Compound & Space group & System & Method & Lowest zone-centre optic mode frequency (negative when imaginary) [1/cm] \\
\hline
InY6Li & P-6m2, no. 187 & - & DFT-PBE & -51.11 \\
L10 FePd & - & - & MEAM (force field) & 128.2 \\
InAlAsSb & Pmm2 & +3.6% uniaxial strain along [001] & vdW-DF-cx & 53.70 \\
L21 TiFe2Sn & - & under biaxial strain of -2.4% in the (001) plane & PET-OMat-S (machine-learned potential) & 214.6 \\